{"formula": "p(2×1)-O/Mo(110) (0.5 ML, threefold hollow)", "case": "surface O atom (bonded to 3 Mo, and to Hf of the adsorbate; 0.1 Å above the adsorbate-free surface's top heavy atom; one of 2 alike) beside intact adsorbed HfBr4, adsorbate coverage of 0.89 per nm²", "xc": "r2SCAN ΔSCF on r2SCAN+rVV10 geometries", "remark": "its lab check passed, but had no case like this; partly dissociated, with a bond stretched by over 18%", "core-level O 1s binding energy (from the Fermi level, calibrated to one measured line) [eV]": 530.97}
{"formula": "hydroxylated monoclinic HfO2(-111) surface (2.3 terminal OH/nm², 2.3 bridging OH/nm²)", "case": "O atom (in Cl3MoO; bonded to Mo) of the adsorbed product of the step O-H* + MoOCl4 → O-MoOCl3* + HCl, adsorbate coverage of 0.76 per nm²", "xc": "r2SCAN ΔSCF on r2SCAN+rVV10 geometries", "remark": "its lab check passed, but had no case like this; the product may have lower forms; less sure, as electrons probably drifted into a level that the hole pulls down", "core-level O 1s binding energy (from the vacuum level of the adsorbate-free surface, calibrated to one measured line) [eV]": 536.11, "core-level O 1s binding-energy shift (relative to the substrate's own line) [eV]": 0.91, "final-state (screening) part of the O 1s shift (relative to the substrate's own line) [eV]": -0.37}
{"formula": "α-cristobalite SiO2(101) with 4.9 Q³ silanols/nm²", "case": "surface O atom (bonded to H and Si, and to Zr of the adsorbate; 0.2 Å above the adsorbate-free surface's top heavy atom) beside intact adsorbed ZrBr4, adsorbate coverage of 0.61 per nm²", "xc": "PBEsol ΔSCF on r2SCAN+rVV10 geometries", "remark": "its lab check passed, but had no case like this", "core-level O 1s binding energy (from the vacuum level of the adsorbate-free surface, calibrated to one measured line) [eV]": 539.70, "core-level O 1s binding-energy shift (relative to the substrate's own line) [eV]": 1.76}
{"formula": "monoclinic HfO2(010) slab contacted on both sides by TiN(001), with a surplus of 7.5 O atoms nm⁻²", "case": "O atom (bonded to 2 Ti at 1.93 to 2.14 Å and 2 Hf at 2.13 to 2.46 Å; 4.6 Å from the defect's centre; 1.9 Å into the monoclinic HfO2(010) from the electrode's outer plane) at an O vacancy (2.1 Å into the monoclinic HfO2(010) from the electrode's outer plane) in a stack", "xc": "r2SCAN ΔSCF", "remark": "atoms' shifts narrowly missed their lab check; one small model of the interface; includes a wider rearrangement of the stack; the oxide's binding energies are probably too high", "core-level O 1s binding energy (from the Fermi level, calibrated to one measured line) [eV]": 530.33}
{"formula": "bare Ir(111)", "case": "O atom (in O3Ru; bonded to Ru) of reacted RuO4 (split into O3Ru (on Ir) and O (on Ir)), coverage 0.98 per nm²", "xc": "RPBE ΔSCF on r2SCAN+rVV10 geometries", "remark": "its lab check passed, but had no case like this; other products may be lower", "core-level O 1s binding energy (from the Fermi level, calibrated to one measured line) [eV]": 529.41}
{"formula": "am-Al2O3 with a surface OH concentration of 7.2 per nm²", "case": "surface O atom (bonded to H and 2 Al; donating an H bond to Cl; 2.4 Å below the adsorbate-free surface's top heavy atom) beside reacted SiMe3Cl (split into C3H9Si (on O) and Cl (with no bond to the surface)), adsorbate coverage of 0.90 per nm²", "xc": "PBEsol ΔSCF on r2SCAN+rVV10 geometries", "remark": "its lab check passed, but had no case like this; one small patch, and a learned potential made the glass; the surface is metastable, as it has a lower form; other products may be lower", "core-level O 1s binding energy (from the vacuum level of the adsorbate-free surface, calibrated to one measured line) [eV]": 538.03, "core-level O 1s binding-energy shift (relative to the substrate's own line) [eV]": 1.99}
{"formula": "H-covered Si(100)-p(2×1) with all dimers doubly occupied (one H per dimer Si)", "case": "O atom (in COS; bonded to C) of reacted COS (inserted into a surface Si-Si bond), adsorbate coverage of 0.85 per nm²", "xc": "HSE06 ΔSCF on r2SCAN+rVV10 geometries", "remark": "its lab check passed, but had no case like this; other products may be lower; less sure, as electrons probably drifted into a level that the hole pulls down", "core-level O 1s binding energy (from the vacuum level of the adsorbate-free surface, calibrated to one measured line) [eV]": 535.73}
{"formula": "(-111)-oriented monoclinic ZrO2 after surface hydroxylation (4.5 × 10¹⁴ OH/cm² in bridging sites)", "case": "surface O atom (bonded to 3 Zr, and to Hf of the adsorbate; 1.2 Å below the adsorbate-free surface's top heavy atom) beside the adsorbed product of the step O-HfCl3* + H2O → O-HfCl2(OH)* + HCl (earlier: HfCl4 binds at O-H and loses Cl as HCl), adsorbate coverage of 0.75 per nm²", "xc": "HSE06 ΔSCF on r2SCAN+rVV10 geometries", "remark": "its lab check passed, but had no case like this; the product may have lower forms", "core-level O 1s binding energy (from the vacuum level of the adsorbate-free surface, calibrated to one measured line) [eV]": 534.50, "core-level O 1s binding-energy shift (relative to the substrate's own line) [eV]": -0.13}
{"formula": "clean Si-Co-Si trilayer-terminated CoSi2(111)", "case": "O atom (bonded to H and C) of intact adsorbed HCOOH, adsorbate coverage of 0.91 per nm²", "xc": "PBEsol ΔSCF on r2SCAN+rVV10 geometries", "remark": "its lab check passed, but had no case like this; at best metastable, as a reacted form is lower", "core-level O 1s binding energy (from the Fermi level, calibrated to one measured line) [eV]": 533.33}